First-principles data

At the r2SCAN level, TiSb2 (I4/mcm) shows a DOS near E$_F$ (about ±0.2 eV) of 0.274 states/eV per atom.
At the PBEsol level, the (10-10) surface of Nb2CN (P-3m1) (10.4 Å film) shows a DOS near E$_F$ (about ±0.2 eV) of 0.388 states/eV per atom.
At the BLYP+U level, a (101)-oriented CuO surface (P4$_2$/mmc) (t$_{film}$ = 7.6 Å) shows a DOS near E$_F$ (about ±0.2 eV) of 0.634 states/eV per atom.
At the r2SCAN level, a (001)-oriented cubic VC surface (t$_{film}$ = 6.2 Å) shows a DOS near E$_F$ (about ±0.2 eV) of 0.555 states/eV per atom.